Simulation summary

Q: What does transition-state theory on HSE06-D3(BJ)//r2SCAN+rVV10 give for HfCl4 adsorbed on a full inhibitor layer of trimethoxy(phenyl)silane (bound by SiPh(OMe)3 + H* → SiC8H11O2* + CH4O; 2.1 per nm²) on a-SiO2 (4.1 OH/nm²) (1.45 nm² cell) (remark: not checked against measurements; one patch of a glass that a learned potential made; the slab has a lower form; with estimated vibrations)?
A: The Arrhenius parameter E_a of molecular desorption at 250 °C is 1.41 eV, the base-10 logarithm of the rate constant for desorption of the intact molecule in s⁻¹ at 150 °C is 1.9, the base-10 logarithm of the rate constant for desorption of the intact molecule in s⁻¹ at 250 °C is 5.2 and the base-10 logarithm of the rate constant for desorption of the intact molecule in s⁻¹ at 350 °C is 7.3.